Calculated properties

NbMoWSe6 (space group Cm) | HSE06+D3(BJ) (remark: doubtful: it includes the strain energy of another functional's geometry) | energy of mixing from NbMo2Se6 and NbW2Se6 in the Cm structure: -0.824 meV/atom